DFT results

Compound & System & Method & Remark & Result \\
\hline
Si(111) slab with every first-layer Si terminated by a single OH & Cl atom (in Cl2MoO2; bonded to Mo; one of 2 alike) of reacted MoO2Cl2 (split into Cl2MoO (on O) and O (on Si)), adsorbate coverage of 0.87 per nm² & r²SCAN+rVV10 & an idealized termination; other products may be lower & bonded Cl–Mo distance 2.32 Å; z − z(top heavy atom of the adsorbate-free surface) 2.6 Å \\
hydroxylated anatase TiO2(001) surface (4.7 terminal OH/nm²) & Cl atom (bonded to Mo; accepting an H bond from O; one of 4 alike) of intact adsorbed MoOCl4, adsorbate coverage of 0.78 per nm² & r²SCAN+rVV10 & the real surface's full reconstruction is left out & bonded Cl–Mo distance 2.32 Å; accepted H-bond length (H···acceptor, O donor) 2.57 Å; z − z(top heavy atom of the adsorbate-free surface) 1.7 Å \\